## surface-hydroxylated m-HfO2(-111) (2.3 OH_t and 2.3 OH_br per nm²), Hf atom (in C16H41HfN4; bonded to 4 N, and to O of the surface) of reacted Hf(NEt2)4 (turned into C16H41HfN4 (with H from the slab, on O)), adsorbed at a surface density of 0.57 × 10¹⁴ per cm²
r2SCAN+rVV10 results
remark: other products may be lower
minimum bond distance r_min(Hf–N): 2.06 Å
longest Hf-N bond distance: 2.56 Å
hafnium–oxygen bond distance to the surface: 2.01 Å
vertical distance above the highest heavy atom of the adsorbate-free surface: 2.0 Å